ordered Cd0.2Hg0.8S (I-4m2, #119), +1.5% uniaxial strain parallel to [110] by PBE -> lattice constant a 4.258 Å, lattice constant c 29.68 Å, density 6.637 g/cm³, mean distance to the nearest neighbour 2.593 Å, shortest distance from S to its first shell of neighbours 2.576 Å, longest distance from S to its first shell of neighbours 2.601 Å
Cu2Co3 (Immm, #71), -1.6% uniaxial strain parallel to [100] by LDA -> lattice constant a 2.396 Å, lattice constant b 3.551 Å, lattice constant c 12.11 Å, density 9.794 g/cm³, mean distance to the nearest neighbour 2.396 Å, shortest distance from Cu to its first shell of neighbours 2.396 Å
ordered Mg0.2Cd0.6Zn0.2Te (Cm, #8), biaxial ε∥ = +1%, (001) plane by r2SCAN -> lattice constant a 15.26 Å, lattice constant b 4.599 Å, lattice constant c 11.15 Å, density 5.232 g/cm³, mean distance to the nearest neighbour 2.758 Å, shortest distance from Mg to its first shell of neighbours 2.791 Å
In4PSb3 (P3m1), -0.8% biaxial strain in the (0001) plane by PBEsol -> lattice constant a 4.452 Å, lattice constant c 14.85 Å, density 5.575 g/cm³, mean distance to the nearest neighbour 2.706 Å, shortest distance from P to its first shell of neighbours 2.559 Å, longest distance from P to its first shell of neighbours 2.664 Å
Al3PAsSb (P3m1, #156), biaxial ε∥ = -1.5%, (0001) plane by r2SCAN -> lattice constant a 4.019 Å, lattice constant c 10.11 Å, density 3.623 g/cm³, mean distance to the nearest neighbour 2.441 Å, shortest distance from Al to its first shell of neighbours 2.375 Å, longest distance from Al to its first shell of neighbours 2.656 Å
Al4GaP4Sb (Cm), -1.5% biaxial strain in the (001) plane by PBE -> lattice constant a 20.46 Å, lattice constant b 3.932 Å, lattice constant c 5.701 Å, density 3.182 g/cm³, mean distance to the nearest neighbour 2.398 Å, shortest distance from Al to its first shell of neighbours 2.364 Å
Na5In3O4 (Pmm2, #25), -1% uniaxial strain parallel to [010] by r2SCAN -> lattice constant a 3.515 Å, lattice constant b 7.530 Å, lattice constant c 8.044 Å, density 4.082 g/cm³, mean distance to the nearest neighbour 2.241 Å, shortest distance from In to its first shell of neighbours 2.138 Å
ordered Ta0.5Nb0.5WMo (Amm2, #38), +2% uniaxial strain parallel to [010] by PBEsol -> lattice constant a 3.165 Å, lattice constant b 4.609 Å, lattice constant c 13.35 Å, density 14.21 g/cm³, mean distance to the nearest neighbour 2.699 Å, shortest distance from Ta to its first shell of neighbours 2.756 Å
MoNbS3Se (P3m1, #156), at 2 GPa by r2SCAN+D3(BJ) -> lattice constant a 3.259 Å, lattice constant c 12.11 Å, density 5.424 g/cm³, mean distance to the nearest neighbour 2.449 Å, shortest distance from Se to its first shell of neighbours 2.567 Å, longest distance from Se to its first shell of neighbours 2.567 Å
Ta3Nb3Sn2 (Pmm2), -1% uniaxial strain along [100] by PBEsol -> lattice constant a 5.149 Å, lattice constant b 5.329 Å, lattice constant c 5.278 Å, density 12.14 g/cm³, mean distance to the nearest neighbour 2.656 Å, shortest distance from Nb to its first shell of neighbours 2.536 Å
GaAgOTe (R3m, #160) by LDA -> lattice constant a 3.096 Å, lattice constant c 25.75 Å, density 7.485 g/cm³, mean distance to the nearest neighbour 2.498 Å, shortest distance from Ag to its first shell of neighbours 3.096 Å
trigonal selenium, -1.5% uniaxial strain parallel to [11-20] by r2SCAN+D3(BJ) (remark: doubtful) -> lattice constant a 4.323 Å [measured: unstrained Se (hexagonal, P3121): a = 4.36 Å (298 K)]
VTi2S2Se4 (P3m1, #156) by rev-vdW-DF2 -> lattice constant a 3.420 Å, lattice constant c 17.81 Å, density 4.847 g/cm³, mean distance to the nearest neighbour 2.472 Å
PtNiGeSi (Pm) by PBEsol -> lattice constant a 5.427 Å, lattice constant b 3.535 Å, lattice constant c 5.871 Å, density 10.45 g/cm³, mean distance to the nearest neighbour 2.379 Å, β of the conventional cell 90.69 °
ordered Sc0.5Al0.5N (P3m1, #156), at 12 GPa by PBE -> lattice constant a 3.294 Å, lattice constant c 4.997 Å, density 3.535 g/cm³, mean distance to the nearest neighbour 1.914 Å, shortest distance from Sc to its first shell of neighbours 1.989 Å, longest distance from Sc to its first shell of neighbours 2.120 Å
bcc molybdenum, at 9 GPa by PBEsol -> lattice constant a 3.100 Å, density 10.69 g/cm³, mean distance to the nearest neighbour 2.685 Å, shortest distance from Mo to its first shell of neighbours 2.685 Å, longest distance from Mo to its first shell of neighbours 2.685 Å, change in volume -2.958 % [measured: Mo (bcc, Im-3m) at ambient pressure: a = 3.15 Å (298 K), density = 10.2 g/cm³ (298 K)]
CrCuOS (Pm, #6) by PBEsol -> lattice constant a 5.447 Å, lattice constant b 3.182 Å, lattice constant c 5.801 Å, density 5.407 g/cm³, mean distance to the nearest neighbour 2.032 Å, β of the conventional cell 91.90 °
tetragonal tin monoxide, biaxial ε∥ = +1.2%, (001) plane by PBE+D3(BJ) -> lattice constant a 3.883 Å, lattice constant c 4.720 Å, density 6.287 g/cm³, mean distance to the nearest neighbour 2.253 Å, shortest distance from O to its first shell of neighbours 2.253 Å, longest distance from O to its first shell of neighbours 2.253 Å [measured: unstrained SnO (B10 type, P4/nmm): a = 3.81, c = 4.82 Å; unstrained SnO (P4/nmm): density = 6.5 g/cm³]
TaWN2 (Cm) by r2SCAN -> lattice constant a 16.89 Å, lattice constant b 3.110 Å, lattice constant c 5.601 Å, density 13.30 g/cm³, mean distance to the nearest neighbour 2.014 Å, β of the conventional cell 90.49 °
Cd4TiCaSb4 (P2/m, #10), -1.2% uniaxial strain parallel to [010] by PBEsol -> lattice constant a 7.230 Å, lattice constant b 4.663 Å, lattice constant c 7.673 Å, density 6.578 g/cm³, mean distance to the nearest neighbour 2.888 Å, shortest distance from Ca to its first shell of neighbours 3.153 Å
Pd3As (I-4, #82), biaxial ε∥ = -2%, (001) plane by r2SCAN -> lattice constant a 9.872 Å, lattice constant c 4.995 Å, density 10.76 g/cm³, mean distance to the nearest neighbour 2.484 Å, shortest distance from As to its first shell of neighbours 2.454 Å, longest distance from As to its first shell of neighbours 2.652 Å [measured: unstrained Pd3As (Fe3P type, I-4): a = 9.974, c = 4.822 Å (powder X-ray diffraction), density = 10.88 g/cm³]
Bi2SnPb (P3m1, #156), biaxial ε∥ = +0.75%, (0001) plane by PBE -> lattice constant a 5.099 Å, lattice constant c 6.944 Å, density 7.901 g/cm³, mean distance to the nearest neighbour 3.164 Å, shortest distance from Sn to its first shell of neighbours 3.166 Å, longest distance from Sn to its first shell of neighbours 3.697 Å
TaReMo2P4 (Pmm2), -2% biaxial strain in the (001) plane by PBE -> lattice constant a 3.134 Å, lattice constant b 3.189 Å, lattice constant c 11.58 Å, density 9.798 g/cm³, mean distance to the nearest neighbour 2.444 Å, shortest distance from P to its first shell of neighbours 2.434 Å
PtMnTe2 (P-3m1, #164), +1.5% uniaxial strain parallel to [11-20] by PBE -> lattice constant a 4.276 Å, lattice constant c 5.540 Å, density 9.452 g/cm³, mean distance to the nearest neighbour 2.789 Å, shortest distance from Mn to its first shell of neighbours 2.770 Å, longest distance from Mn to its first shell of neighbours 2.829 Å